Compound & Symmetry & System & Method & Result & measured \\
\hline
trigonal ordered TiSeS0.5Te0.5 & P3m1 & - & r2SCAN+rVV10 & density of states within about 0.4 eV of the Fermi level 0.501 states/eV per atom & - \\
corundum vanadium trioxide & - & - & r2SCAN & density of states within about 0.4 eV of the Fermi level 0.523 states/eV per atom; spin polarisation near the Fermi level 72.20 %; largest spin moment on one atom 1.492 μB & ordered moment 1.2 μB (for V) \\
Ti4Si3Ge & P2/m & under -1% of biaxial strain in the (001) plane (on the ordered crystal's own axes) & PBEsol & density of states within about 0.4 eV of the Fermi level 0.590 states/eV per atom & - \\
hcp zirconium & - & point defect V_Zr^{×}, 36 atoms per supercell & TPSS & density of states within about 0.4 eV of the Fermi level 1.126 states/eV per atom & - \\
monoclinic Ni2PtIrSi4 & Pm & point defect Pd_Ni (site 2 of 2), (100) biaxial strain ε_∥ = -1% (ordered-cell indexing), 25% Pd & SCAN & density of states within about 0.4 eV of the Fermi level 0.250 states/eV per atom & - \\
orthorhombic platinum monosilicide & Pnma & point defect Ag_Pt, 25% Ag substitution & optB88-vdW & density of states within about 0.4 eV of the Fermi level 0.316 states/eV per atom & - \\
monoclinic Zr6ScMgSi8 & C2 & - & r2SCAN & density of states within about 0.4 eV of the Fermi level 0.390 states/eV per atom & - \\
tetragonal Mo6TaTi & P4/mmm & point defect Pb_Ti, substitution level 1/4 & PBE & density of states within about 0.4 eV of the Fermi level 0.704 states/eV per atom & - \\
C14 Laves phase Os2Lu & - & point defect Ta_Lu, 25% Ta substitution & r2SCAN & density of states within about 0.4 eV of the Fermi level 0.864 states/eV per atom & - \\
RuO2 & P42/mnm & F substituting for O, 1 in 16 & PBE & density of states within about 0.4 eV of the Fermi level 0.609 states/eV per atom & - \\
pyrite iridium(IV) sulfide & - & point defect Sb_Ir, 12.5% Sb substitution & PBEsol & density of states within about 0.4 eV of the Fermi level 0.589 states/eV per atom & - \\
rock-salt ZrN & Fm-3m & neutral Zr vacancy, 32-atom cell & LDA & density of states within about 0.4 eV of the Fermi level 0.325 states/eV per atom & - \\
rhombohedral iron palladium & R-3m & point defect V_Pd^{×}, 32 atoms per supercell & PBE & density of states within about 0.4 eV of the Fermi level 1.007 states/eV per atom; spin polarisation near the Fermi level -64.64 %; net spin moment of the cell 50.88 μB; largest spin moment on one atom 2.984 μB & - \\
TiMo3S4Se4 & Pmm2 & neutral Mo vacancy (site 1 of 3), 24-atom cell & rev-vdW-DF2 & density of states within about 0.4 eV of the Fermi level 0.186 states/eV per atom & - \\
tetragonal AuLaSb2 & P4/nmm & - & SCAN & density of states within about 0.4 eV of the Fermi level 0.276 states/eV per atom & - \\
orthorhombic MnOF & Pnma & - & LDA & density of states within about 0.4 eV of the Fermi level 0.224 states/eV per atom; spin polarisation near the Fermi level 99.95 %; largest spin moment on one atom 3.942 μB & - \\
trigonal NbHfS4 & P-3m1 & point defect V_S^{×} (next to 3 Hf), 24 atoms per supercell & PBE+D3(BJ) & density of states within about 0.4 eV of the Fermi level 0.521 states/eV per atom & - \\
rhombohedral ZnCu & R-3m & - & vdW-DF2 & density of states within about 0.4 eV of the Fermi level 0.261 states/eV per atom & - \\
Cu3Cd3P4 & P-43m & - & PBEsol & density of states within about 0.4 eV of the Fermi level 0.458 states/eV per atom & - \\
tetragonal TaZrC2 & P4/mmm & point defect V_Ta^{×}, 32 atoms per supercell & LDA & density of states within about 0.4 eV of the Fermi level 0.245 states/eV per atom & - \\
monoclinic In2Ni3Sb2 & Cm & point defect Co_Ni (next to 3 In, 2 Ni and 3 Sb), 16.7% Co substitution & PBEsol & density of states within about 0.4 eV of the Fermi level 0.571 states/eV per atom & - \\
cubic HfFe2O4 & Fd-3m & - & LDA & density of states within about 0.4 eV of the Fermi level 0.581 states/eV per atom; spin polarisation near the Fermi level -99.77 %; largest spin moment on one atom 3.542 μB & - \\
orthorhombic WGe2SiO8 & Immm & point defect V_O^{×} (next to 2 Ge and 1 W), 24 atoms per supercell & PBE & density of states within about 0.4 eV of the Fermi level 0.246 states/eV per atom & - \\
orthorhombic NbYSi4 & Amm2 & point defect C_i^{×}, 30 atoms per supercell & PBE & density of states within about 0.4 eV of the Fermi level 0.368 states/eV per atom & - \\